First-principles data

compound	space group	functional	result
TaWO$_5$(ClO$_2$)	P-1	r2SCAN+rVV10	frequency of the lowest-lying optical mode 34 cm^-1; maximum phonon frequency ω$_{max}$ at Γ (with NAC) 1010 cm^-1; total width of the hyperbolic bands 780 cm^-1; ω$_{min}$ of the polar optical modes 48 cm^-1
trigonal Ge$_2$Sb$_2$Te$_5$	-	r2SCAN+D4	mean atomic volume 30 Å^3/atom
TlLaS$_2$	R-3m	a fit to the RPA's screening (on r2SCAN's bands)	inverse screening length μ 1.23 Å⁻¹
LiSbSe$_2$	C2/c	HSE06 hybrid DFT	net spin moment 0.0 μB per atom